| compound | space group | system | method | result |
|---|---|---|---|---|
| Bi₂CoO₆ | P3̄1m, trigonal | - | SevenNet-l3i5 (machine-learned potential) | elastic constant C44 24.81 GPa; Poisson's ratio (Hill average) 0.358; longitudinal speed of sound in a polycrystal 3.999 km/s; transverse speed of sound in a polycrystal 1.883 km/s; elastic Debye temperature 265.8 K |
| Pd₂MoTi₃ | P3̄m1, trigonal | - | MACE-MPA-0 (machine-learned potential) | elastic constant C44 28.97 GPa; Poisson's ratio (Hill average) 0.410; longitudinal speed of sound in a polycrystal 5.108 km/s; transverse speed of sound in a polycrystal 1.996 km/s; elastic Debye temperature 268.9 K |
| In₄AgPt₂ | R3̄m, rhombohedral | - | MACE-MPA-0 (machine-learned potential) | elastic constant C44 19.11 GPa; Poisson's ratio (Hill average) 0.364; longitudinal speed of sound in a polycrystal 3.018 km/s; transverse speed of sound in a polycrystal 1.394 km/s; elastic Debye temperature 164.5 K |
| Fe₅S₆ | P3̄1c, trigonal | - | PET-OMat-S (machine-learned potential) | elastic constant C44 71.77 GPa; Poisson's ratio (Hill average) 0.370; longitudinal speed of sound in a polycrystal 4.990 km/s; transverse speed of sound in a polycrystal 2.263 km/s; elastic Debye temperature 321.1 K |
| NiMnF₆ | R3̄, rhombohedral | - | vdW-DF2 | elastic constant C44 53.29 GPa; largest spin moment on one atom 2.761 μB; Poisson's ratio (Hill average) 0.164; longitudinal speed of sound in a polycrystal 4.758 km/s; transverse speed of sound in a polycrystal 3.015 km/s; elastic Debye temperature 430.8 K |
| Zr4C2AsSe | P-6m2 | - | MACE-MPA-0 (machine-learned potential) | elastic constant C44 96.90 GPa; Poisson's ratio (Hill average) 0.260; longitudinal speed of sound in a polycrystal 6.207 km/s; transverse speed of sound in a polycrystal 3.534 km/s; elastic Debye temperature 458.6 K |
| RhPrSi | P4/nmm, tetragonal | - | PET-OMat-S (machine-learned potential) | elastic constant C44 43.30 GPa; Poisson's ratio (Hill average) 0.199; longitudinal speed of sound in a polycrystal 3.908 km/s; transverse speed of sound in a polycrystal 2.395 km/s; elastic Debye temperature 286.1 K |
| Pt₇Ta₆ | R3̄m, rhombohedral | - | EAM (force field) | elastic constant C44 35.85 GPa; Poisson's ratio (Hill average) 0.389 |
| Ni2CuSn | P4/mmm | on the lattice of Pd2CuSn | PET-OMat-S (machine-learned potential) | elastic constant C44 29.35 GPa; Poisson's ratio (Hill average) 0.269; longitudinal speed of sound in a polycrystal 3.433 km/s; transverse speed of sound in a polycrystal 1.930 km/s; elastic Debye temperature 254.9 K |
| PtCoFe | P6₃/mmc, hexagonal | - | EAM (force field) | elastic constant C44 24.09 GPa; Poisson's ratio (Hill average) 0.386; longitudinal speed of sound in a polycrystal 4.581 km/s; transverse speed of sound in a polycrystal 1.976 km/s; elastic Debye temperature 291.7 K |
| Mn4PdAl5 | P4/mmm | - | PET-OMat-S (machine-learned potential) | elastic constant C44 105.8 GPa; Poisson's ratio (Hill average) 0.273; longitudinal speed of sound in a polycrystal 6.616 km/s; transverse speed of sound in a polycrystal 3.700 km/s; elastic Debye temperature 514.9 K |
| Zn₂Hg₄Se₅Te | P3m1, trigonal | - | Stillinger-Weber (force field) | elastic constant C44 18.06 GPa; Poisson's ratio (Hill average) 0.338; longitudinal speed of sound in a polycrystal 3.324 km/s; transverse speed of sound in a polycrystal 1.643 km/s; elastic Debye temperature 183.1 K |